Computed values

According to PET-OMat-S (machine-learned potential), PbGe<sub>5</sub>Se<sub>6</sub> [P-62m, no. 189] has a bulk modulus of 44 GPa.
According to PBEsol, Ti<sub>2</sub>NbSn [Ama2, no. 40] has a bulk modulus of 140 GPa.
At the PET-OMAD-S (machine-learned potential) level, YScAuAg [P4mm] shows a bulk modulus of 85 GPa.
According to PBEsol, Sc<sub>3</sub>C [R-3m, no. 166] has a bulk modulus of 72 GPa.
According to PBEsol, ScIn<sub>2</sub>GaO<sub>6</sub> [R3, no. 146] has a bulk modulus of 180 GPa.
According to PET-MAD-S 1.6 (machine-learned potential), Ta<sub>3</sub>Ga<sub>2</sub>N [P4<sub>1</sub>32, no. 213] has a bulk modulus of 191 GPa.
According to PET-OMat-S (machine-learned potential), Mn<sub>2</sub>Pd<sub>3</sub>Ag<sub>5</sub>Au [Cm, no. 8] has a bulk modulus of 111 GPa.
At the PET-OMat-S (machine-learned potential) level, La<sub>2</sub>PTe [R3m, no. 160] shows a bulk modulus of 59 GPa.
According to r2SCAN, MnFe<sub>4</sub>Co [P3m1, no. 156] has a bulk modulus of 315 GPa.
At the PBEsol level, V3CrAl5 [Imm2] shows a bulk modulus of 132 GPa.
According to SOGGA, chalcopyrite AgInSe<sub>2</sub> [I-42d, no. 122] has a bulk modulus of 56 GPa. Experiment gives it a bulk modulus of 42 GPa (chalcopyrite).
According to MACE-MPA-0 (machine-learned potential), Fe<sub>2</sub>PtCoNi<sub>5</sub> [Cm, no. 8] has a bulk modulus of 206 GPa.
At the PET-OMAD-S (machine-learned potential) level, LaIr2Ga2 [P4/nmm] shows a bulk modulus of 137 GPa.
According to PBEsol, Hf2Zr4CO2 [C2/m] has a bulk modulus of 174 GPa.
At the PET-MAD-S 1.6 (machine-learned potential) level, Pb<sub>3</sub>TeSeBr<sub>2</sub> [P-1, no. 2] shows a bulk modulus of 14 GPa.
According to r2SCAN+D3(BJ), Sn2TiS4Te2 [C2/m] has a bulk modulus of 26 GPa.